Simulation summary

At the r2SCAN+SOC level, Ta substituting for V in Y2VIr3 in R-3m (1 in 4) shows an energy of substitution of -0.19 eV.